First-principles data

1. TiV2N [P4/nmm]: DFT (r2SCAN) G 94.4 GPa, modulus of elasticity in tension 245 GPa, Poisson's ratio ν 0.30, density 5.79 g/cm3, modulus of hydrostatic compression 198 GPa, universal anisotropy index A^U 0.27
2. PdIn [P213]: DFT (r2SCAN) G 36.3 GPa, modulus of elasticity in tension 99.2 GPa, Poisson's ratio ν 0.37, density 10.3 g/cm3, modulus of hydrostatic compression 124 GPa, universal anisotropy index A^U 0.05
3. TbRh2Si2 [I4/mmm]: DFT (r2SCAN) G 97.2 GPa, modulus of elasticity in tension 244 GPa, Poisson's ratio ν 0.25, density 8.59 g/cm3, modulus of hydrostatic compression 166 GPa, universal anisotropy index A^U 0.23
4. C6H3Li2N3O7 [P21]: r2SCAN+rVV10 G 7.5 GPa, modulus of elasticity in tension 20.0 GPa, Poisson's ratio ν 0.33, density 1.89 g/cm3, modulus of hydrostatic compression 19.7 GPa, universal anisotropy index A^U 2.6
5. ordered BaMgSn0.5Si0.5 [P4mm]: DFT (r2SCAN) G 23.9 GPa, modulus of elasticity in tension 58.3 GPa, Poisson's ratio ν 0.22, density 4.22 g/cm3, modulus of hydrostatic compression 34.4 GPa, universal anisotropy index A^U 0.44
6. Zr2TaMo3 [R-3m]: DFT (r2SCAN) G 64.3 GPa, modulus of elasticity in tension 173 GPa, Poisson's ratio ν 0.35, density 9.62 g/cm3, modulus of hydrostatic compression 187 GPa, universal anisotropy index A^U 0.07
7. BiMgGa2O6 [C2/c]: DFT (r2SCAN) G 53.3 GPa, modulus of elasticity in tension 140 GPa, Poisson's ratio ν 0.31, density 6.23 g/cm3, modulus of hydrostatic compression 118 GPa, universal anisotropy index A^U 0.52
8. TiPdAu4 [C2/m]: DFT (r2SCAN) G 47.2 GPa, modulus of elasticity in tension 129 GPa, Poisson's ratio ν 0.37, density 15.7 g/cm3, modulus of hydrostatic compression 170 GPa, universal anisotropy index A^U 0.71
9. hR24-WB3 [R-3m]: DFT (r2SCAN) G 254 GPa, modulus of elasticity in tension 594 GPa, Poisson's ratio ν 0.17, density 9.82 g/cm3, modulus of hydrostatic compression 299 GPa, universal anisotropy index A^U 0.23
10. Nb8Rh [I4/mmm]: DFT (r2SCAN) G 55.1 GPa, modulus of elasticity in tension 151 GPa, Poisson's ratio ν 0.37, density 8.95 g/cm3, modulus of hydrostatic compression 192 GPa, universal anisotropy index A^U 0.36
11. Sr2Ni5Ge4 [C2/m]: DFT (r2SCAN) G 36.7 GPa, modulus of elasticity in tension 93.3 GPa, Poisson's ratio ν 0.27, density 6.51 g/cm3, modulus of hydrostatic compression 66.6 GPa, universal anisotropy index A^U 1.9
12. thortveitite-type In2Ge2O7: DFT (r2SCAN) G 53.8 GPa, modulus of elasticity in tension 144 GPa, Poisson's ratio ν 0.34, density 5.66 g/cm3, modulus of hydrostatic compression 147 GPa, universal anisotropy index A^U 0.37
13. Mg14FeAlO16 [Pmmm]: r2SCAN+U G 120 GPa, modulus of elasticity in tension 290 GPa, Poisson's ratio ν 0.21, density 3.79 g/cm3, modulus of hydrostatic compression 167 GPa, universal anisotropy index A^U 0.12
14. Au7Sb3 [Immm]: DFT (r2SCAN) G 19.3 GPa, modulus of elasticity in tension 54.4 GPa, Poisson's ratio ν 0.41, density 13.3 g/cm3, modulus of hydrostatic compression 101 GPa, universal anisotropy index A^U 12
15. Sr2CoTeO6 [P21/c]: r2SCAN+U G 57.4 GPa, modulus of elasticity in tension 151 GPa, Poisson's ratio ν 0.32, density 6.02 g/cm3, modulus of hydrostatic compression 139 GPa, universal anisotropy index A^U 0.51
16. Ba2Ca2Sb2Se [I4/mmm]: r2SCAN+rVV10 G 22.7 GPa, modulus of elasticity in tension 56.4 GPa, Poisson's ratio ν 0.24, density 4.38 g/cm3, modulus of hydrostatic compression 36.6 GPa, universal anisotropy index A^U 1.2
17. MgBe2As2 [P-3m1]: DFT (r2SCAN) G 52.5 GPa, modulus of elasticity in tension 130 GPa, Poisson's ratio ν 0.24, density 4.02 g/cm3, modulus of hydrostatic compression 81.8 GPa, universal anisotropy index A^U 0.63
18. C9H15ClN2O3 [P21]: r2SCAN+rVV10 G 4.6 GPa, modulus of elasticity in tension 12.5 GPa, Poisson's ratio ν 0.37, density 1.40 g/cm3, modulus of hydrostatic compression 14.8 GPa, universal anisotropy index A^U 3.8
19. body-centered tetragonal Sn [I4/mmm]: DFT (r2SCAN) G 11.2 GPa, modulus of elasticity in tension 31.2 GPa, Poisson's ratio ν 0.40, density 7.24 g/cm3, modulus of hydrostatic compression 48.7 GPa, universal anisotropy index A^U 2.1 [expt.: bulk modulus = 56.65 GPa (body-centered tetragonal, high-pressure phase, extrapolated to zero pressure, diamond anvil XRD); Sn (I41/amd): shear modulus = 20.8 GPa (polycrystal, rolled), Young's modulus = 55 GPa (polycrystal, rolled); Sn (beta (white tin), I41/amd): Poisson's ratio = 0.33; Sn (white tin (β, body-centred tetragonal), I41/amd): density = 7.3 g/cm³]
20. Ag5Zn [P-62m]: DFT (r2SCAN) G 27.3 GPa, modulus of elasticity in tension 75.2 GPa, Poisson's ratio ν 0.38, density 9.99 g/cm3, modulus of hydrostatic compression 104 GPa, universal anisotropy index A^U 0.45
21. Ta2Mn3Ru [P63/mmc]: DFT (r2SCAN) G 111 GPa, modulus of elasticity in tension 276 GPa, Poisson's ratio ν 0.24, density 12.2 g/cm3, modulus of hydrostatic compression 176 GPa, universal anisotropy index A^U 0.04
22. Hf3Mn4P4 [Immm]: DFT (r2SCAN) G 94.4 GPa, modulus of elasticity in tension 230 GPa, Poisson's ratio ν 0.22, density 9.34 g/cm3, modulus of hydrostatic compression 134 GPa, universal anisotropy index A^U 0.26
23. LaRhGe [P21/c]: DFT (r2SCAN) G 24.1 GPa, modulus of elasticity in tension 65.7 GPa, Poisson's ratio ν 0.36, density 7.95 g/cm3, modulus of hydrostatic compression 79.6 GPa, universal anisotropy index A^U 1.2
24. La2Ir4As3P [P-4m2]: DFT (r2SCAN) G 74.6 GPa, modulus of elasticity in tension 195 GPa, Poisson's ratio ν 0.31, density 11.8 g/cm3, modulus of hydrostatic compression 167 GPa, universal anisotropy index A^U 0.03
25. HfPdAgIn [F-43m]: DFT (r2SCAN) G 30.5 GPa, modulus of elasticity in tension 85.3 GPa, Poisson's ratio ν 0.40, density 11.6 g/cm3, modulus of hydrostatic compression 141 GPa, universal anisotropy index A^U 12
26. Ru(SO4)2 [C2/m]: r2SCAN+rVV10 G 13.7 GPa, modulus of elasticity in tension 34.8 GPa, Poisson's ratio ν 0.27, density 3.48 g/cm3, modulus of hydrostatic compression 17.5 GPa, universal anisotropy index A^U 8.1
27. SrCu2(BO3)2 [I-42m]: DFT (r2SCAN) G 31.7 GPa, modulus of elasticity in tension 83.8 GPa, Poisson's ratio ν 0.32, density 4.08 g/cm3, modulus of hydrostatic compression 60.9 GPa, universal anisotropy index A^U 11 [expt.: density = 4.1 g/cm³ (tetragonal)]
28. KHC2O4 [P21/c]: r2SCAN+rVV10 G 11.8 GPa, modulus of elasticity in tension 30.8 GPa, Poisson's ratio ν 0.31, density 2.21 g/cm3, modulus of hydrostatic compression 20.1 GPa, universal anisotropy index A^U 7.0
29. orthorhombic CuNb2O6: DFT (r2SCAN) G 67.2 GPa, modulus of elasticity in tension 172 GPa, Poisson's ratio ν 0.28, density 5.64 g/cm3, modulus of hydrostatic compression 130 GPa, universal anisotropy index A^U 0.15 [expt.: CuNb2O6 (phase not stated): density = 5.6 g/cm³]
30. BaMg4Au [Pmma]: DFT (r2SCAN) G 16.7 GPa, modulus of elasticity in tension 42.9 GPa, Poisson's ratio ν 0.28, density 4.39 g/cm3, modulus of hydrostatic compression 32.2 GPa, universal anisotropy index A^U 1.0
31. Mg3Ag2Au [P-3m1]: DFT (r2SCAN) G 32.2 GPa, modulus of elasticity in tension 84.8 GPa, Poisson's ratio ν 0.32, density 7.56 g/cm3, modulus of hydrostatic compression 77.9 GPa, universal anisotropy index A^U 2.7
32. CuAgIn4 [I4/mcm]: DFT (r2SCAN) G 23.0 GPa, modulus of elasticity in tension 62.0 GPa, Poisson's ratio ν 0.35, density 8.24 g/cm3, modulus of hydrostatic compression 67.0 GPa, universal anisotropy index A^U 0.11